Computed values

amorphous InGaZnO4 of low density (5.24 g/cm³), O atom (neighbours Ga at 1.82 Å (which has 3 O), Zn at 1.86 Å (3 O), In at 2.26 Å (5 O); 2.61 Å from the defect) at an O vacancy (charge +1; the missing O was bonded to 2 Ga and 2 Zn; nearest metals Ga at 1.7 Å, Ga at 1.9 Å, Zn at 2.5 Å, Zn at 3.3 Å and Zn at 3.7 Å)
functional: HSE06 on r2SCAN geometries
remark: a learned potential made the glass; this form is never the stable one in HSE06
net s spin on the atom (in its PAW sphere): 0.004 electrons
net p spin on the atom (in its PAW sphere): 0.055 electrons